Computed values

| Compound | Space group | Case | Method | Remark | Result |
|---|---|---|---|---|---|
| amorphous SiO2 with 4.1 OH/nm² | - | bis(tert-butylimido)bis(dimethylamido)molybdenum adsorbed on a full inhibitor layer of (dimethylamino)trimethylsilane (bound by SiMe3(NMe2) + H* → SiC3H9* + C2H7N; 2.8 per nm²), less one molecule per cell,, 1.45 nm² cell, gas at 10 Pa | transition-state theory on r2SCAN+rVV10 | not checked against measurements; one patch of a glass that a learned potential made; the slab has a lower form; with estimated vibrations | log10 of the equilibrium fractional coverage of the molecular (non-dissociated) precursor state at 250 °C, ignoring its reactions -9.5 |
| elementary step CH2NH2* + * → CH2NH* + H* on tetragonal WSi2(112) with Si termination | - | - | harmonic transition-state theory on RPBE//rev-vdW-DF2 | - | 200 °C forward rate constant, log10(k/s⁻¹) 2.8; 300 °C forward rate constant, log10(k/s⁻¹) 4.6; 400 °C forward rate constant, log10(k/s⁻¹) 5.8; log10 of the reverse rate coefficient in s⁻¹ per surface site at 300 °C, for unit coverages of the reacting species 1.4 |
| gas-phase formation of SiHBr3 and AlH2Br from SiBr4 and AlH3 via ligand exchange | - | - | ωB97X-D3(BJ) | - | length of the newly formed Si–H bond in the first product 1.47 Å; first-product Mayer bond order for the newly created Si–H bond 0.94; Hirshfeld stockholder charge on the first product's silicon atom 0.28 e; d(Al–Br) of the new bond in the second product 2.25 Å; Mayer's bond order for the new aluminum-bromine bond in the second-listed product 1.18; net charge on Al in the second product from Hirshfeld population analysis 0.49 e |
| freestanding HfO2 membrane with (101) faces and 8 cation layers, derived from the monoclinic P21/c polymorph | - | with 2 H2O taken up on each face per 41 Å² cell | r2SCAN+rVV10 | not checked against measurements | distance between cation planes 1 and 2, counting inward from the surface (average of top and bottom faces) 1.574 Å; distance between cation planes 2 and 3, counting inward from the surface (average of top and bottom faces) 1.736 Å; distance between cation planes 3 and 4, counting inward from the surface (average of top and bottom faces) 1.655 Å; distance between cation planes 4 and 5, counting inward from the surface (average of top and bottom faces) 1.708 Å |
| one Ge dopant at a first-layer Rh lattice site of the Rh(100) slab | - | - | RPBE on rescaled rev-vdW-DF2 geometries | the same calculation in rev-vdW-DF2 missed its lab check on pure metals | E_sub (Ge replacing Rh, solid Ge and Rh as references) -1.57 eV; ΔE_seg (this site minus the equivalent site at 3.7 Å depth) -0.98 eV |
| electron-attachment-induced fragmentation of vapor-phase AlFCl into AlCl⁻ and neutral F | - | - | r2SCAN-D4//ωB97X-D3(BJ) | not checked against measurements | thermodynamic energy threshold E_thr at 0 K 4.58 eV |
| Σ17 (410) symmetric tilt GB about [001] in CsCl-type RuAl | - | - | r²SCAN | not checked against measurements; a lower structure may exist | W_sep 3.63 J m-2 |
| the reaction AlI* + H* → Al* + HI* on Al/Ir-terminated IrAl(110) | - | - | r2SCAN+rVV10//rev-vdW-DF2 | the same calculation in rev-vdW-DF2 missed its lab check; probably too high; only an estimate, as no saddle converged | E_act vs. separately adsorbed reactants 2.78 eV |
| gaseous Pt(OH)2 | - | name: dihydroxoplatinum | ωB97M-V//ωB97X-D3(BJ) | a ground state's spin is unsure | ΔE_relax (anion, neutral geometry → anion geometry) -0.28 eV |
| pristine am-Al2O3 surface | - | Cl atom (in Cl3Ti; bonded to Ti, and to Al of the surface) of reacted TiCl4 (split into Cl3Ti (on Al and O) and Cl (on Al)), coverage 0.90 per nm² | PBEsol ΔSCF on r2SCAN+rVV10 geometries | not checked against measurements; one small patch, and a learned potential made the glass; other products may be lower | Cl 2p3/2 core-level shift with respect to Ti-bound Cl in gaseous TiCl4 -0.23 eV |
| L12 Zr3Al | - | - | r2SCAN + SOC + Boltzmann transport | the same calculation in r2SCAN missed its lab check | electron mean free path at 295 K, ρλ/ρ_ph 4.06 nm; current-weighted average mean free path of electrons at 295 K 4.37 nm |
| Cu2O(100) with 5.6 bridging OH per nm² (a model of copper's native oxide) | - | reaction Ru(EtCp)2 → C14H17Ru* + H* (by C-H scission; Ru(EtCp)2 = bis(ethylcyclopentadienyl)ruthenium) at a full inhibitor layer of aniline (bound by aniline + OH* → C6H6N* + H2O; 4.2 per nm²), 1.43 nm² cell | r2SCAN+rVV10 | not checked against measurements; a surface atom is drawn up, over an unknown barrier; from a constrained structure, not a true saddle | saddle-point energy relative to the isolated reactants 2.95 eV; energy barrier with respect to the adsorbed state 3.65 eV; increase in TS energy caused by the inhibitor, relative to the uninhibited surface, each at its best site 2.44 eV |
| H-decorated O vacancy near the interface of amorphous SiO2 on amorphous InGaZnO4 | - | 6.3 Å into the amorphous InGaZnO4 from interface 2 | HSE | one site in one model; shallow levels aren't counted; the passivant doesn't stay bonded at the defect | equilibrium charge state over the entire bandgap of amorphous InGaZnO4 3 e |
| layer of atomic H on the Si-terminated C54-TiSi2(111) surface | - | axes a < b < c, 10.3 H atoms/nm² | BEEF-vdW on rescaled rev-vdW-DF2 geometries | the same calculation in rev-vdW-DF2 missed its lab check on pure metals; the clean surface is partly reconstructed; the layer reconstructs the surface, and other reconstructions may be lower | mean adsorption energy per H atom (H taken from gaseous ½ H2, negative if exothermic) -0.05 eV |
| amorphous InGaZnO4 | - | O atom (bonded to 3 In and 1 Zn; 3.52 Å from the defect) at an O vacancy (charge +2; the missing O was bonded to 1 In and 2 Ga; nearest metals Ga at 1.9 Å, Ga at 2.2 Å, In at 2.3 Å, Zn at 2.8 Å and Zn at 2.9 Å) | r²SCAN | such values missed their lab check; a learned potential made the glass; the sign means little, as η is near 1 | nuclear quadrupole coupling constant C_Q of ¹⁷O -2.60 MHz; quadrupolar asymmetry parameter η_Q 0.91 |
| aqueous-phase ligand substitution [Zn(H2O)6]²⁺ + C6H4NO2⁻ → [Zn(C6H4NO2)(H2O)4]⁺ + 2 H2O | - | ligand, in any protonation state: picolinate | ωB97M-V/SMD//B3LYP-D4 with 12 explicit outer waters plus a DLPNO-CCSD(T) correction found without them | the same calculation in ωB97M-V/SMD missed its lab check; the method's mean absolute error on like measurements is 2.3 log units | log₁₀ K_bind (25 °C) 8.5 |
| Ru | P63/mmc | Cr on Ru's site at the top of the slip by 1/3[1-100] on (0001) | r²SCAN | this method probably overstates the magnetism | local magnetic moment on Cr in the site adjacent to the fault plane 2.41 μB; local magnetic moment on Cr in the bulk-like region away from the fault 1.86 μB |
| amorphous MoO3 surface bearing 4.1 OH groups per square nanometer, a model of the native oxide on Mo metal | - | reaction [C6H6N]* + HfCl4 → Cl* + [C6H6N]HfCl3 at a full inhibitor layer of aniline (bound by aniline + OH* → C6H6N* + H2O; 2.7 per nm²), 1.46 nm² cell, gas at 10 Pa | transition-state theory on HSE06-D3(BJ)//r2SCAN+rVV10 | not checked against measurements; from a constrained structure, not a true saddle; one patch of a glass that a learned potential made; the products lie above the transition state; with estimated vibrations | base-10 logarithm of the unimolecular rate constant from the adsorbed state in s⁻¹ at 250 °C -5.4 |
| the gas-phase dissociation Ir(thd)(CO)2 → Ir(CO)2 + thd | - | thd: 2,2,6,6-tetramethyl-3,5-heptanedionato | B2GP-PLYP-D3(BJ)//ωB97X-D3(BJ) | not checked against measurements | D_0 4.92 eV |
| BN | F-43m | C on B's site | HSE | - | nearest-neighbour distance d_NN of C (neighbour: N), charge -1 1.47 Å; magnitude of the C displacement from its lattice site for defect charge -1 0.66 Å |
| gaseous tetraethoxysilane (Si(OEt)4) | - | C atom (bonded to 2 H, O and C; one of 4 alike), isolated molecule | HSE06 ΔSCF on r2SCAN+rVV10 geometries | - | C 1s CEBE (vs. vacuum, calibrated to one measured line) 292.04 eV; ΔE_B(C 1s) relative to C bound to 4 H in CH4(g) 1.20 eV |
| intermediate in the gas-phase exchange of ligands between IrCl(CO)3 and AlH(CH3)2 to give IrH(CO)3 and Al(CH3)2Cl | - | singlet, with both the old and the new bonds, off the path | ωB97M-V//ωB97X-D3(BJ) | not checked against measurements | enthalpy relative to the separated reactants at 298 K -170.0 kJ/mol |
| initially bare Si0.5Ge0.5(100), with buckled dimers (p(2×2)), after adsorbing 9.8 Br per nm² | - | reaction Br(g) → Br(surface), 1.23 nm² cell | rev-vdW-DF2//r2SCAN+rVV10 | r2SCAN+rVV10 missed its lab check on metals; a rebuilt layer, which a real surface needn't reach; one random arrangement of the alloy | ΔE_r averaged over coverage from 0 to this value -2.80 eV |
| clean Mo(110) | - | bis(tert-butylimido)bis(dimethylamido)molybdenum adsorbed on a full inhibitor layer of butylphosphonic acid (bound by BuPO3H2 → PC4H10O3* + ½ H2; 5.9 per nm²), 1.54 nm² cell | r2SCAN+rVV10 | not checked against measurements | molecular adsorption energy (negative if bound) -0.62 eV |